Calculated properties

## adsorbed BH3 on clean TiN(100), molecularly adsorbed at 0.86 per nm²
rev-vdW-DF2 results
remark: the same calculation in r2SCAN+rVV10 missed its lab check
ΔE_ads relative to ½ B2H6(g): -1.33 eV

## amorphous WO3 with 4.1 OH per nm² (a model of tungsten's native oxide), reaction AcOH → OAc* + H* (by O-H scission; AcOH = acetic acid), 1.46 nm² cell, gas at 10 Pa
transition-state theory on optB88-vdW//r2SCAN+rVV10 results
remark: r2SCAN+rVV10 missed its lab check on sticking probabilities; a higher saddle may lie on the way; an unconfirmed saddle; one patch of a glass that a learned potential made; with estimated vibrations
log10 of the rate constant from the adsorbed state in s⁻¹ at 250 °C: 5.2

## reaction CH3C* → CH2C* + H* on Si-terminated ZrSi2(021) (axes c < a < b)
harmonic transition-state theory on r2SCAN+rVV10//rev-vdW-DF2 results
remark: the same calculation in rev-vdW-DF2 missed its lab check on barriers
log10(k_f/s⁻¹) at 200 °C: 3.5
log10(k_f/s⁻¹) at 300 °C: 5.0
log10(k_f/s⁻¹) at 400 °C: 6.0
lg(k_rev/s⁻¹) at 300 °C, site-normalised, unit coverages: 6.8

## H3O⁺-mediated Si–N bond hydrolysis in Si(NH2)3–NHSi(CH3)3 (SiCN cluster model) in aqueous solution, associative pathway, 3 additional explicit waters, etchant concentration 1 mol/L
ωB97M-V/C-PCM//B3LYP-D4 results
remark: this method missed its lab check; probably overstates the barrier, as another protonated group would leave first; ωB97M-V's Si-N barriers are far below those from measured etch rates
overall free-energy barrier ΔG‡ (25 °C, largest climb from the reactants or any earlier minimum): 52.5 kJ/mol
common logarithm of the transition-state theory (TST) rate per bond per second in 1 molar etchant at 25 °C: 3.6

## reaction MoO2(acac)2* + H* → MoO2(acac)* + Hacac* on Mo(110) precovered with 9.1 H per nm², 1.75 nm² cell, Hacac: acetylacetone (enol), acac: acetylacetonate
RPBE//rev-vdW-DF2 results
remark: the barrier may be too high, as the path starts above the reactants' lowest state; the barrier may be too low, as DFT didn't follow the whole path; a lower path may have been missed; DFT didn't follow the whole path
barrier height from the separately adsorbed reactants: 2.41 eV

## CH3CHCHC adsorbed on Co(0001)
RPBE//rev-vdW-DF2 results
remark: the same calculation in rev-vdW-DF2 missed its lab check
energy of formation from CH4(g) and H2(g): 5.13 eV

## fluorinated α-phase Al2O3(0001) with 10.2 F per square nanometre, ligand transfer F* + AlCl(CH3)2 → Cl* + AlF(CH3)2, which hands Cl to a top Al atom (originally bonded to 2 O and 2 F), 1.37 nm² surface cell
ωB97M-V//r2SCAN+rVV10 results
remark: r2SCAN+rVV10 missed its lab check on barriers; a higher saddle may lie on the way; a lower path may exist; the starting site has a lower form
E_a from the adsorbed state: 0.09 eV
ΔE_TS (relative to the separated reactants): -1.66 eV
backward barrier from the adsorbed product state: 0.35 eV
effective barrier including desorption, defined as the largest rise from any state to a later state: 1.97 eV

## zinc-blende cadmium(II) telluride, Pt_Cd
r2SCAN+rVV10 with HSE06 band edges results
remark: spin-orbit coupling matters here, and is left out; less sure for a partly filled d or f shell
(0/+1) defect level above the top of the valence band: 0.32 eV
(0/+1) defect level below the bottom of the conduction band: 1.26 eV
(-1/0) defect level above the top of the valence band: 1.06 eV
(-1/0) defect level below the bottom of the conduction band: 0.52 eV